With HSE03, we obtain for the (10-10) surface plane of intermetallic MgLaCu2 in P63/mmc (film 7.9 angstroms in thickness) (remark: doubtful: it includes the strain energy of another functional's geometry) a surface energy of 1.1 J/m².

Calculations on the (010) surface plane of calcium nickel phosphide (CaNi2P4) in Fddd (film 9.2 angstroms in thickness) with optPBE-vdW (remark: doubtful: it includes the strain energy of another functional's geometry) yield a surface energy of 1.1 J/m².